Computed values

Sc-Co-Ga compound Sc2CoGa (P4/mmm, #123), rhodium dopant on a cobalt site (RhCo), site fraction 1/8 / HSE06 / density of states within about 0.4 eV of the Fermi level: 0.352 states/eV per atom / spin polarisation near the Fermi level: 20.06 % / net spin moment of the cell: 7.835 μB / largest spin moment on one atom: 1.796 μB